DFT results

Q: What does PET-OMAD-S (machine-learned potential) give for BaZnSn (space group P63/mmc)?
A: The formation energy per atom is -0.53 eV/atom.

Q: What does r2SCAN give for LaPt2Ag3 (space group No. 191)?
A: The formation energy per atom is -0.48 eV/atom.

Task: estimate the r2SCAN result for CdHg3S4 (space group No. 215).
Answer: formation energy per atom -0.34 eV/atom

Task: estimate the HSE06 result for CuNO3 (space group R-3c).
Answer: formation energy per atom -0.24 eV/atom